Calculated properties

monoclinic YAlCl$_{6}$ (yttrium aluminum chloride) [C2, monoclinic] | PET-OMat-S+D3(BJ) (machine-learned potential) (remark: without LO-TO splitting) | highest Γ-point phonon frequency: 361 1/cm
monoclinic ordered Ta$_{0.25}$Nb$_{0.75}$As$_{0.25}$P$_{0.75}$ [Cm, monoclinic] | PET-MAD-S 1.6 (machine-learned potential) (remark: without LO-TO splitting) | highest Γ-point phonon frequency: 378 1/cm
trigonal PbTa$_{2}$O$_{6}$ (lead tantalum oxide) [P$\bar{3}$1m, trigonal] | DFT (PBEsol) (remark: without LO-TO splitting) | highest Γ-point phonon frequency: 751 1/cm
orthorhombic Zr$_{2}$TaVGe$_{2}$ (zirconium tantalum vanadium germanide) [Immm, orthorhombic] | MACE-MPA-0 (machine-learned potential) (remark: without LO-TO splitting) | highest Γ-point phonon frequency: 272 1/cm
cubic intermetallic PtCu$_{3}$Al$_{4}$ [Im$\bar{3}$m, cubic] | HSE06 hybrid DFT (remark: without LO-TO splitting) | highest Γ-point phonon frequency: 329 1/cm
Mn5Au [P-62m] | DFT (PBEsol) (remark: without LO-TO splitting) | highest Γ-point phonon frequency: 279 1/cm
orthorhombic Nb$_{2}$WReS$_{8}$ (niobium tungsten rhenium sulfide) [Pmm2, orthorhombic] | rVV10 (remark: without LO-TO splitting) | highest Γ-point phonon frequency: 398 1/cm
TaPt6Ni2 [C2/m] | MACE-MPA-0 (machine-learned potential) (remark: without LO-TO splitting) | highest Γ-point phonon frequency: 187 1/cm
tetragonal SrCuSn$_{2}$Ge (strontium copper tin germanide) [I4mm, tetragonal] | PET-OMat-S (machine-learned potential) (remark: without LO-TO splitting) | highest Γ-point phonon frequency: 204 1/cm
InMoIr2 [P4/mmm] | PET-MAD-S 1.6 (machine-learned potential) (remark: without LO-TO splitting) | highest Γ-point phonon frequency: 222 1/cm
cubic intermetallic Mg$_{2}$Pd [Fm$\bar{3}$m, cubic] | EAM (force field) (remark: without LO-TO splitting) | highest Γ-point phonon frequency: 227 1/cm
trigonal ordered LiTaSe$_{1.5}$S$_{0.5}$ [P3m1, trigonal] | DFT (PBEsol) (remark: without LO-TO splitting) | highest Γ-point phonon frequency: 420 1/cm